DFT results

According to DFT-PBE, ZrGeHf4O12 in I222 has a formation energy referenced to the C222 phases of GeHf2O6 and ZrHf2O6 of -0.118 meV per atom.